First-principles data

Calculations on Mg2Ge2P3N in C2 with PBEsol yield a vt (polycrystal) of 3.236 km s⁻¹ and a Debye characteristic temperature from elastic data of 405.8 K.

Calculations on tetragonal MgPt6Ga intermetallic in P4/mmm, No. 123 with HSE06 yield a calculated Eg of 0.0 eV.